r2SCAN predicts that In<sub>5</sub>Rh<sub>3</sub>Mg<sub>2</sub> in C2/c has an average Bader charge of Mg of 1.53 e, an average Bader charge of Rh of -1.26 e and an average Bader charge of In of 0.14 e.
r2SCAN predicts that Np<sub>2</sub>AsH<sub>2</sub>Se in P-3m1 has a nearest-neighbour bond length d(Np–H) of 2.27 Å, a nearest-neighbour bond length d(H–Se) of 2.97 Å and a nearest-neighbour bond length d(Np–As) of 2.97 Å.
r2SCAN predicts that RhNi<sub>2</sub>Sb in I-4m2 has a DOS at E<sub>F</sub> of 0.69 per eV per atom.
r2SCAN predicts that HgBiOS in C2 has a m<sub>e</sub>* (9° from [10−1]) of 0.17 m₀, an electron effective mass along b of 0.68 m₀ and a m<sub>e</sub>* (31° from [101]) of 2.3 m₀.
r2SCAN predicts that HfYSbO<sub>6</sub> in P-31c has a non-SOC r2SCAN band gap of 4.38 eV.
r2SCAN gives Ga<sub>4</sub>La<sub>3</sub> in Immm an enthalpy of formation of -0.74 eV atom⁻¹.
r2SCAN predicts that InNi<sub>2</sub>Sm<sub>2</sub> in Cmmm has a bulk modulus K of 79 GPa.
r²SCAN+rVV10 gives CaEu2AsCl3 in P4/mmm an As 4p electron count per atom (filled states) of 4.2, a normalized first moment of the occupied As 4p projected density of states about E<sub>F</sub> of -2.57 eV, a Cl 3p electron count per atom (filled states) of 5.5 and a normalized first moment of the occupied Cl 3p projected density of states about E<sub>F</sub> of -5.93 eV.
r2SCAN predicts that ScCuSrSeS<sub>2</sub> in Cmcm has a principal component of the electric field gradient at the strontium site of 2.35 ×10²¹ V/m², an asymmetry parameter η of the Sr EFG tensor of 0.34, an unsigned quadrupole coupling constant (QCC) of Sr of 17.3 MHz, a highest Sr NQR frequency of 2.86 MHz, a principal component of the electric field gradient at the copper site of 1.96 ×10²¹ V/m² and an asymmetry parameter η of the Cu EFG tensor of 0.62.
r2SCAN predicts that CaSr<sub>2</sub>Ba in Pmmm has a Drude plasma frequency of 1.63 eV, an rms electron group velocity at E<sub>F</sub> of 2.83 ×10⁵ m/s, a λ × ρ<sub>0</sub> of 58.0 ×10⁻¹⁶ Ω m², a lowest plasma frequency ω<sub>p</sub> of 1.56 eV, an ω<sub>p</sub>,max of 1.72 eV and a ρλ along the most favorable axis of 53.9 ×10⁻¹⁶ Ω m².
r2SCAN gives CuSe in P6<sub>3</sub>mc a Cu 3d electron count per atom (filled states) of 9.6, a normalized first moment of the occupied Cu 3d projected density of states about E<sub>F</sub> of -2.62 eV, a Se 4p electron count per atom (filled states) of 4.7 and a normalized first moment of the occupied Se 4p projected density of states about E<sub>F</sub> of -3.16 eV.
HSE06 predicts that PaTlGeO<sub>5</sub> in C2/c has a calculated direct gap E<sub>g</sub>^dir of 4.14 eV, a calculated band gap in the presence of spin-orbit coupling of 4.01 eV and a calculated direct gap E<sub>g</sub>,dir with spin-orbit coupling included of 4.01 eV.